When PdSi2 (Fm-3m) is calculated with DFT (PBEsol), the ΔEf is -0.29 eV/atom.
When PbSWO6 (P3) (in the BaSWO6 lattice) is calculated with SevenNet-0 (machine-learned potential) (remark: doubtful: it relaxed to a cell whose proportions differ from the given one's by over 8%), the lowest optical phonon frequency at Γ (imaginary shown as negative) is 50.64 cm⁻¹.
We ran RPA@r2SCAN on TaAlB4 (P6/mmm) (remark: doubtful: it includes the strain energy of another functional's geometry) and found that its ΔEf is -0.38 eV/atom.
When ordered Sn0.2Si0.7Ge0.1 (Cm) is calculated with DFT (r2SCAN), the directionally averaged hole effective mass (harmonic mean) is 0.175 mₑ, the largest normal-mode wavenumber at the simulation cell's Brillouin-zone center is 491.6 cm⁻¹ and the ΔH_mix relative to SnSi4 (C2/m) and SnGe4 (C2/m) is 5.944 meV/atom.
When Rb2NaCdF6 (Fm-3m) is calculated with PET-MAD-S 1.6 (machine-learned potential), the ΔEf is -2.59 eV/atom.
We ran DFT (r2SCAN) on Y3AgAl3Si2 (P-62m) and found that its cell volume per atom is 19.9 Å³ per atom.
When Ba3SnTi2O9 (P-3m1) is calculated with rigid-ion Morse (force field), the lowest optical phonon frequency at Γ (imaginary shown as negative) is 116.6 cm⁻¹.
When HfZrTi2Si4 (Pm) is calculated with mBEEF, the cell volume per atom is 15.8 Å³ per atom.
We ran DFT (r2SCAN) on inverse perovskite Sc3AlN and found that its K0 is 116 GPa.
We ran SCAN+rVV10 on CoNi2Ga (P4/mmm) and found that its N(E) within ~0.4 eV of EF is 0.580 states/eV per atom, its spin polarisation in the vicinity of the Fermi level is -45.57 % and its maximum local spin moment is 1.757 Bohr magnetons.
When MgV3N (Pm-3m) is calculated with vdW-DF, the N(E) within ~0.2 eV of EF is 1.589 states/eV per atom.
When RbMg4Sb3 (P4/mmm) (at p = 4 GPa) is calculated with LC-ωPBE+SOC, the computed band gap Eg is 4.69 eV.
When Sn2Si (P-3m1) is calculated with DFT (r2SCAN), the crystal density is 4.908 g/cm^3, the average nearest-neighbor distance is 2.653 Å, the unit cell dimension a is 4.374 Å, the unit-cell parameter c is 10.84 Å and the avg. NN distance at the Sn site (4 neighbors) is 2.746 Å.
We ran TPSSh on KLiS (P-6m2) and found that its computed smallest direct gap is 3.641 eV.
We ran DFT (r2SCAN) on Al2CS (P-4m2) (at p = 1.5 GPa) and found that its volume change is -1.184 %.
When Ru3Mo3Al2 (R32) is calculated with mBEEF, the N(E) within ~0.2 eV of EF is 0.707 states/eV per atom.